Calculated properties

Task: estimate the r2SCAN result for a (100)-oriented tetragonal SnSiO<sub>4</sub> surface [P-42<sub>1</sub>m] (4.5 Å thick).
Answer: ionization potential 8.34 eV

Task: estimate the PBEsol result for a (110) film of BP (approximately 10 Å thick, with N on the outermost P sites).
Answer: ionization potential 4.91 eV

Q: What does PBE give for a (11-20)-oriented rhombohedral Cd<sub>2</sub>Zn<sub>3</sub>S<sub>4</sub>Te surface [R3m] (8.1 Å thick)?
A: The ionization potential is 5.42 eV.

Q: What does PBE+D3 give for a (100)-oriented orthorhombic GaAl<sub>2</sub>Sb<sub>2</sub>As surface [Imm2] (4.3 Å thick)?
A: The ionization potential is 5.04 eV.